Simulation summary

Compound & Symmetry & Case & Theory & Remark & Substitution energy [eV] \\
\hline
SrPt3Si2 & P63/mmc & Au substituting for Pt (7-fold site), 1 in 18 & SevenNet-0 (machine-learned potential) & - & 1.0 \\
Mn$_{2}$Zn$_{5}$Ga & No. 55 & $\mathrm{Hg_{Ga}}$, site fraction 1/4 & PET-OMat-S (machine-learned potential) & - & 1.0 \\
Al$_{4}$HfZr$_{2}$C$_{6}$ & No. 160 & $\mathrm{In_{Al}}$ (site 2 of 4), site fraction 1/16 & PBEsol & - & 2.2 \\
barium tungsten oxide (BaWO$_{4}$) & No. 15 & $\mathrm{Mo_{W}}$, site fraction 1/4 & PBEsol & doubtful: it relaxed to a cell whose proportions differ from the given one's by over 8% & 0.4 \\
germanium disulphide (GeS$_{2}$) & No. 137 & $\mathrm{W_{Ge}}$, site fraction 1/8 & r2SCAN & doubtful: it includes the strain energy of another functional's geometry & 0.5 \\
Si$_{5}$C & No. 8 & $\mathrm{Al_{Si}}$ (site 3 of 10), site fraction 1/30 & r2SCAN & - & -0.1 \\
NbS & P-3m1 & Mo substituting for Nb, 1 in 18 & r2SCAN & - & 1.3 \\
TiIrSi & No. 62 & $\mathrm{Sn_{Ir}}$, site fraction 1/8 & r2SCAN & - & 3.4 \\
W2B & I4/mcm & Y substituting for W, 1 in 16 & HSE06 & - & 2.1 \\
ScHfPt4Al2 & P-6m2 & Ti substituting for Hf, 1 in 4 & PBEsol & - & 0.8 \\
PuPt$_{2}$Si$_{2}$ & No. 67 & $\mathrm{Sb_{Si}}$ (4-fold site), site fraction 1/12 & PBEsol & not the ground state & 1.6 \\
PdSn$_{4}$ & No. 12 & $\mathrm{Pb_{Sn}}$ (site 3 of 3), site fraction 1/24 & LDA & doubtful: it includes the strain energy of another functional's geometry & 0.2 \\
CaNi$_{3}$Al$_{2}$ & No. 191 & $\mathrm{Zr_{Ca}}$, site fraction 1/6 & vdW-DF3-opt2 & doubtful: it includes the strain energy of another functional's geometry & 0.1 \\
Ag2Al2STe3 & C2 & Sb substituting for S, 1 in 6 & MACE-MPA-0 (machine-learned potential) & - & 1.7 \\
InGaPAs & Pmm2 & N substituting for P (next to 2 Ga and 2 In), 1 in 8 & r2SCAN+D3(BJ) & - & 1.3 \\
KTaN2 & I-42d & C substituting for N, 1 in 16 & LDA & doubtful: it includes the strain energy of another functional's geometry & 5.1 \\
Cu$_{3}$SbSe$_{4}$ & No. 121 & $\mathrm{Ag_{Cu}}$ (site 1 of 2), site fraction 1/12 & PBEsol & - & 0.3 \\
chalcopyrite copper indium disulfide & - & $\mathrm{Nb_{In}}$, site fraction 1/8 & r2SCAN & - & 0.3 \\
Nb$_{5}$BSi$_{3}$ & No. 193 & $\mathrm{Ga_{B}}$, site fraction 1/4 & PBEsol & - & 2.0 \\
La4SnSb2 & I-42d & In substituting for Sn, 1 in 4 & PBEsol & - & 1.0 \\
YZr$_{2}$Zn$_{9}$ & No. 12 & $\mathrm{Sc_{Zr}}$, site fraction 1/6 & r2SCAN+SOC & doubtful: it includes the strain energy of another functional's geometry & -0.1 \\
FePd$_{2}$Ni$_{7}$ & No. 10 & $\mathrm{In_{Pd}}$, site fraction 1/6 & MACE-MPA-0 (machine-learned potential) & - & -0.4 \\
Ge$_{4}$Si$_{3}$ & No. 8 & $\mathrm{In_{Ge}}$ (site 6 of 8), site fraction 1/24 & LDA & doubtful: it includes the strain energy of another functional's geometry & 0.7 \\
Sr$_{4}$SnO$_{6}$ & No. 167 & $\mathrm{Sb_{Sn}}$, site fraction 1/4 & r2SCAN & doubtful & 2.2 \\
Zn2TiO4 & P4322 & Hf substituting for Ti, 1 in 4 & MACE-MPA-0 (machine-learned potential) & - & -1.2 \\
Y$_{2}$Cu$_{7}$Al & No. 115 & $\mathrm{Fe_{Cu}}$ (site 2 of 5), site fraction 1/28 & GAM & doubtful & 2.0 \\
KGaSb$_{4}$ & No. 62 & $\mathrm{Al_{Ga}}$, site fraction 1/8 & HSE06 & - & 0.0 \\
Mg$_{2}$PdO$_{4}$ & No. 74 & $\mathrm{Li_{Mg}}$ (6-fold site), site fraction 1/16 & SevenNet-l3i5 (machine-learned potential) & - & 2.9 \\
stannite CZGeSe & No. 121 & $\mathrm{Al_{Ge}}$, site fraction 1/4 & BEEF-vdW & doubtful: it includes the strain energy of another functional's geometry & -1.5 \\
NbW$_{6}$Mo & No. 65 & $\mathrm{Hf_{W}}$ (site 2 of 3), site fraction 1/24 & HSE06 & - & 0.3 \\
Hf$_{6}$NiTe$_{2}$ & No. 157 & $\mathrm{P_{Te}}$, site fraction 1/6 & r2SCAN & - & -1.4 \\
CrB-type niobium monoboride & - & $\mathrm{Pt_{Nb}}$, site fraction 1/14 & PBEsol & - & 2.3 \\